First-principles data

## C solute at the Cu Σ5(310)[001] STGB (fcc), interstitial segregant, 4.95 atoms/nm² of boundary
DFT-r2SCAN results
d_min(C-Cu): 1.82 angstrom
Bader charge of the C solute: -1.08 e
increase in normal expansion over the pure, solute-free grain boundary: 0.28 angstrom